With HSE06+D3, we obtain for Pb4O3Br2 (space group Ccce) an enthalpy of formation of -1.08 eV per atom.